{"formula": "BaSrZrTiO6", "sg": "I-4", "xc": "DFT (PBE)", "remark": "doubtful: the cell and its end members may not have kept one structure", "energy relative to the composition-weighted average of BaSrZr₂O₆ and BaSrTi₂O₆ in their I-42m forms [meV atom⁻¹]": 4.590}